With harmonic transition-state theory on r2SCAN+rVV10//rev-vdW-DF2, we obtain for CH2CCCHCHCH(ads) → CH2CCCHCHC(ads) + H(ads) on IrAl(110) with mixed Al/Ir termination (remark: the same calculation in rev-vdW-DF2 missed its lab check on barriers) a log10 of the forward rate constant in s⁻¹ at 200 °C of 3.6, a log10 of the forward rate constant in s⁻¹ at 300 °C of 5.3, a log10 of the forward rate constant in s⁻¹ at 400 °C of 6.5 and a log10 of the reverse rate coefficient in s⁻¹ per surface site at 300 °C, for unit coverages of the reacting species of 5.1.

Calculations on L12 ScIr3 with TASK (remark: not checked against measurements) yield a resistivity–mean free path product, constant-λ approximation of 6.42 ×10⁻¹⁶ Ω m².

With HSE06 + transition-state theory with a kT/h prefactor, we obtain for V_O defect in the interface region of a-Al2O3 on a-InGaZnO4 (2.4 Å into the amorphous InGaZnO4 from interface 1, total charge +1, reaction: H in the O vacancy → the vacancy + H on a nearby anion) (remark: one path at one site in one model; the products have a lower arrangement; not checked against measurements) a log10 of the ZPE-corrected reverse rate constant in s⁻¹ at 125 °C of 0.4 and a log10 of the ZPE-corrected reverse rate constant in s⁻¹ at 400 °C of 5.8.

With DD-RSH-CAM, we obtain for Sn on Se's site in zinc-blende ZnSe in F-43m (remark: a further charge may be stable) a highest stable charge state of 4 e and a lowest thermodynamically stable charge state of -2 e.

With PBEsol (partly with r2SCAN force constants) + T-matrix and Boltzmann transport, we obtain for the Cd_Si defect in β-carborundum (charge +1, 3 unpaired electrons, no free-carrier scattering, 1e20 defects/cm³) (remark: the same calculation in r2SCAN missed its lab check on dopants that give free carriers; leaves out scattering by the defect's spin or reorientation; may not be converged in the phonon mesh; from a small supercell, whose images affect the defect strongly; sensitive to a small gap between the defect's levels) a κL (300 K, defect mass perturbation only) of 199 W m⁻¹ K⁻¹.

With PBEsol on HSE06 geometries, we obtain for the Ge_Si–O_N center in β-trisilicon tetranitride in P6_3/m, No. 176 (charge 0, spin 1/2, on the N site with 3 Si at a mean 1.73 Å, about Cs symmetry) (remark: this charge is never the stable one) a total germanium spin population of 0.48 electrons, a total nitrogen spin population of 0.47 electrons, a total oxygen spin population of 0.00 electrons and a total silicon spin population of 0.04 electrons.

With optB88-vdW//r2SCAN+rVV10, we obtain for the reaction butanal → C4H7O* + H* (as an enolate) on a-Al2O3 slab with 7.2 surface OH per nm² (1.11 nm² cell) (remark: r2SCAN+rVV10 missed its lab check on barriers; one patch of a glass that a learned potential made; the slab has a lower form) a transition-state level, with the zero of energy at the separated reactants of -0.20 eV.

With HSE06 hybrid DFT, we obtain for a near-interface Ga dangling bond backed by three N, Si3N4 on the polar faces of Al0.25Ga0.75N (0.6 Å into the Al0.25Ga0.75N from interface 1, the metal face, (0001), of Al0.25Ga0.75N against Si3N4, total charge 0, reaction: among the atoms of Ga• + HF, a step that breaks Al-H and N-H and forms H-H) (remark: one path at one site in one model; a more direct path may be much lower; a carrier stays in the bands, so the reacting atoms have another charge; not checked against measurements) a forward energy barrier of 0.99 eV and a barrier height for the reverse reaction of 0.09 eV.

With rev-vdW-DF2, we obtain for cyclo-[CH2CH2CH2CH2CH] on Si-terminated Mo3Si(110) (remark: this method missed its lab check) a formation energy (reference species: CH4(g), H2(g)) of 3.19 eV.

With r2SCAN + Boltzmann transport with a constant relaxation time, we obtain for potassium metal in Cmcm, No. 63 (r2SCAN structure, axes a < b < c) (remark: this method missed its lab check on Hall coefficients for a constant mean free path; in the main functional it relaxed into a higher symmetry) an ordinary RH (B ∥ a, B → 0, 295 K) of -4.89 ×10⁻¹⁰ m³/C, an ordinary low-field Hall coefficient RH for B ∥ b at 295 K (negative for electrons) of -4.87 ×10⁻¹⁰ m³/C, a normal Hall coefficient at 295 K in a weak magnetic field parallel to c (negative for n-type conduction) of -4.79 ×10⁻¹⁰ m³/C and a directionally averaged low-field Hall coefficient R0 at T = 295 K of -4.85 ×10⁻¹⁰ m³/C.

Calculations on the reaction [C4H9S]* + Hf(NMe2)4 → NMe2* + [C4H9S]Hf(NMe2)3 (Hf(NMe2)4 = tetrakis(dimethylamido)hafnium) at a full inhibitor layer of butanethiol (bound by BuSH → C4H9S* + ½ H2; 5.7 per nm²), less one molecule per cell, on clean (0001) surface of ruthenium (1.57 nm² cell, gas at 10 Pa) with transition-state theory on rev-vdW-DF2//r2SCAN+rVV10 (remark: not checked against measurements; from a constrained structure, not a true saddle; the final products' energy is unknown; with estimated vibrations) yield a lg(r_net / s⁻¹) per site, competing pathways excluded, T = 150 °C of -58.2, a lg(r_net / s⁻¹) per site, competing pathways excluded, T = 250 °C of -48.4 and a lg(r_net / s⁻¹) per site, competing pathways excluded, T = 350 °C of -41.6.

With HSE06+rVV10 on r2SCAN+rVV10 geometries, we obtain for one Zn atom on free-standing monolayer 1H-MoS2 with a 21.8° tilt boundary of pentagons and heptagons, with S-S bonds (remark: not checked against measurements; the saddle is unconfirmed; a trap on the path costs more to leave) an Eb for penetration through the sheet, from the landing site of 0.12 eV.

Calculations on gaseous In(NEtMe)2 (name: bis(ethylmethylamido)indium) with ωB97M-V without VV10//ωB97X-D3(BJ) (remark: not checked against measurements) yield a static electronic polarizability (αxx + αyy + αzz)/3 of 22.5 Å3.

With r2SCAN+rVV10, we obtain for wurtzite Al0.75Sc0.25N with Ga on 16.7% of the cation sites ((0001) film at 0% biaxial strain, one quasi-random Al28Sc12Ga8N48 cell, single domain) (remark: not checked against measurements) an elastic constant C11 of 325 GPa, an elastic constant C12 of 147 GPa, an elastic constant C13 of 127 GPa, an elastic constant C33 of 260 GPa and an elastic constant C44 of 100 GPa.

Calculations on the reaction La* + en(g) → La(en)* (en = ethylenediamine) at a top La atom (originally bonded to 9 F) on LaF3(0001) (1.33 nm² cell) with RPBE//r2SCAN+rVV10 (remark: not checked against measurements) yield a ΔE of ligand uptake of -0.48 eV.

Calculations on polar orthorhombic (Pca21) HfO2 with Ta on 12.5% of the cation sites and compensating vacancies on 3.12% of the cation sites (stress-free, one quasi-random Hf27Ta4O64 cell, uniform polarization reversal through the tetragonal structure) with HSE06 on r2SCAN+rVV10 geometries (remark: not checked against measurements; the tetragonal structure is distorted) yield a ferroelectric switching energy barrier of 65.2 meV per formula unit.